{"formula": "amorphous InGaZnO4 with 6.9 OH/nm²", "case": "reaction O-H* + MoO2Cl2 → O-MoO2Cl* + HCl (first ligand exchange), 1.16 nm² surface cell", "xc": "transition-state theory on HSE06-D3(BJ)//r2SCAN+rVV10", "remark": "r2SCAN+rVV10 missed its lab check on barriers; one patch of a glass that a learned potential made; the products lie above the transition state", "log10(k/s⁻¹) from the adsorbed state at 100 °C": 4.7, "log10(k/s⁻¹) from the adsorbed state at 200 °C": 6.4, "log10(k/s⁻¹) from the adsorbed state at 300 °C": 7.5, "log10(k/s⁻¹) from the adsorbed state at 400 °C": 8.3}
{"formula": "Si dangling bond back-bonded to three Si atoms near the HfO2/Si(001) interface", "case": "0.7 Å into the Si from interface 2, the lower (001) face of Si against HfO2, total charge 0, reaction: Si• + H2O → Si-OH + H", "xc": "r2SCAN+rVV10", "remark": "one path at one site in one model; the released atom ends up bonded, not free; an end point may not be fully relaxed; more than one step, with one saddle converged; not checked against measurements", "forward activation energy [eV]": 0.38}
{"formula": "clean Si(001)-2×1, strained by +3.0% in its plane", "case": "reaction GeH4(g) → GeH3* + H* (dissociative adsorption) at the two atoms of one dimer (bare Si and bare Si), 2.51 nm² cell", "xc": "transition-state theory on HSE06-D3(BJ)//r2SCAN+rVV10", "remark": "r2SCAN+rVV10 missed its lab check on barriers", "log10(k/s⁻¹) from the adsorbed state at 800 °C": 10.8, "log10(k/s⁻¹) from the adsorbed state at 1000 °C": 11.0}
{"formula": "SiCl4 on the (111) face of fluorinated bixbyite Y2O3 with 3.1 bridging F/nm²", "case": "not dissociated, surface concentration 0.52E14 cm-2", "xc": "rev-vdW-DF2//r2SCAN+rVV10", "remark": "not checked against measurements; at best metastable, as a reacted form is lower in r2SCAN+rVV10", "energy of adsorption, negative when adsorption is favorable [eV]": -1.36}
{"formula": "gaseous Ir(thd)(CO)2", "case": "thd: 2,2,6,6-tetramethyl-3,5-heptanedionato", "xc": "PBE0-D3(BJ)", "electric dipole moment [D]": 4.60, "HOMO eigenvalue [eV]": -6.81, "calculated HOMO–LUMO gap [eV]": 5.16, "ZPE [kJ mol⁻¹]": 791.3, "standard entropy S° at 298 K [J/(mol K)]": 606, "harmonic ν̃ of the most intense IR band [cm^-1]": 2096}
{"formula": "aqueous Ge-H bond oxidation with AcOOH as the oxidant in the GeH2(SiH3)-H cluster used to model SiGe", "case": "3 extra explicit waters, c(etchant) = 1 mol/L, oxidation in one step", "xc": "ωB97M-V/C-PCM//B3LYP-D4", "remark": "this method missed its lab check; B3LYP-D4 and ωB97M-V disagree, so the saddle may be misplaced; probably too high, as this functional overestimates saddles with a long O-O bond; ωB97M-V's barriers for Ge and SiGe are far above those from measured etch rates", "overall free-energy barrier ΔG‡ (25 °C, largest climb from the reactants or any earlier minimum) [kJ mol⁻¹]": 140.7, "decadic logarithm of the Eyring–Polanyi rate per bond in s⁻¹ at 25 °C with etchant at 1 mol dm⁻³": -11.9}
{"formula": "ABC-type thermal ALD of Rh on Rh(111) (A = CpRh(CO)2, B = O2, C = H2)", "case": "doses: 10 Pa for 2 s then 100 Pa for 10 s then 100 Pa for 10 s, with 5 s purges", "xc": "a mean-field microkinetic model on rev-vdW-DF2 (worse than guessing on published processes)", "remark": "this model missed its lab check; the model has no sink for the precursor's carbon, so any that stays limits growth; no sign that the precursor is stable; the precursor may go on decomposing, so the real window may end far lower; the film may be impure", "T_max of the ALD window (temperature scan from 50 to 400 °C) [°C]": 400}
{"formula": "α-quartz SiO2", "sg": "P3221", "case": "Cu on Si's site", "xc": "DD-RSH-CAM", "remark": "the carriers may be the host's own; a charge may not be stable; this method missed its lab check", "highest thermodynamically stable charge state [e]": 1}